r²SCAN+rVV10, from the optical spectrum predicts that intermetallic SrMg2Sn2 in P4/nmm (wavelength: 633, thickness: 10) has a Drude plasma frequency of 4.36 eV.